DFT-PBEsol predicts that Ca4Ag3AuSb4 in Imm2, orthorhombic has a min. optical phonon freq. at Γ (imag. as negative) of -57.36 cm^-1.

DFT-HSE06 predicts that TlCdRhF6 in P312, trigonal has a min. optical phonon freq. at Γ (imag. as negative) of 47.71 cm^-1.

DFT-r2SCAN gives CaAl2Te4 in I422, tetragonal a min. optical phonon freq. at Γ (imag. as negative) of 49.80 cm^-1, an average κ_L at room temperature of 1.100 W m-1 K-1, a lattice thermal conductivity perpendicular to the c axis at room temperature of 0.596 W m-1 K-1, a κ_L along the c axis at room temperature of 2.109 W m-1 K-1 and an isotopically pure lattice thermal conductivity κ_pure at room temperature, averaged over x, y and z of 1.107 W m-1 K-1.

SevenNet-l3i5 (machine-learned potential) predicts that Ti2Sn2Te3SSe4 in P1, triclinic (shear strain of +2.4% between the [010] and [001] directions) has a min. optical phonon freq. at Γ (imag. as negative) of 16.21 cm^-1.